Simulation summary

Crystal; Symmetry; Case; Functional; Remark; Surface energy per unit area [J m⁻²]
CdHg2Se2Te; Cmc21; (110) surface, 13.2 Å film; sX-LDA; doubtful: it includes the strain energy of another functional's geometry; 0.28